Formula & Space group & Theory & Result \\
\hline
C$_{6}$N$_{4}$S$_{2}$Cl$_{2}$ & P2$_{1}$/c, no. 14 & r²SCAN+rVV10 & mean Bader effective charge Q$_{B}$ of C 0.41 e; mean Bader effective charge Q$_{B}$ of N -1.34 e; mean Bader effective charge Q$_{B}$ of S 1.60 e; mean Bader effective charge Q$_{B}$ of Cl -0.15 e \\
Rh$_{2}$ZnSn$_{4}$ & R$\bar{3}$m, no. 166 & r2SCAN & average volume per atom 21 Å³/atom \\
La$_{4}$Ru$_{3}$C$_{5}$ & C2/m, no. 12 & r2SCAN & imaginary part of the interband dielectric function at 0.5 eV 62; imaginary part of the interband dielectric function at 0.75 eV 38; imaginary part of the interband dielectric function at 1 eV 22; imaginary part of the interband dielectric function at 1.25 eV 19; imaginary part of the interband dielectric function at 1.5 eV 15; imaginary part of the interband dielectric function at 2 eV 15 \\
Pd$_{9}$CuGa$_{2}$ & P4/mmm, no. 123 & r2SCAN & imaginary part of the interband dielectric function at 3 eV 12; imaginary part of the interband dielectric function at 5 eV 6.4 \\